Calculated properties

Compound  Space group  Case  Functional  Remark  Result
pristine Cu(111)  -  full inhibitor layer of N,N-dimethylaniline (bound by PhNMe2 → C8H10N* + ½ H2), supercell area 1.48 nm², surface density 2.0 molecules per nm²  RPBE//r²SCAN+rVV10  r2SCAN+rVV10 missed its lab check on layers' densities and losses; the full layer is unfavourable at 200 °C and 100 Pa; this layer may not form  layer-averaged reaction energy per molecule 1.65 eV; adsorption reaction energy of the weakest-bound molecule in the layer (negative = exothermic) 1.51 eV
Al2Lu  Fd-3m  0.2 at.% excess Al  PBEsol + dilute-defect thermodynamics  the same calculation in r2SCAN missed its lab check on diffusion in compounds  apparent activation energy for diffusion by the Al vacancy mechanism at 300 °C, including vacancy formation and migration 2.81 eV; apparent activation energy for diffusion by the Lu vacancy mechanism at 300 °C, including vacancy formation and migration 1.90 eV; apparent diffusion activation energy at 300 °C, Al antisite–vacancy complex mechanism, formation plus migration 2.28 eV; apparent diffusion activation energy at 300 °C, Lu antisite–vacancy complex mechanism, formation plus migration 5.85 eV; effective activation energy for divacancy-mediated diffusion at 300 °C (formation + migration) 3.60 eV; effective activation energy for diffusion via the Al interstitial at 300 °C (formation + migration) 3.51 eV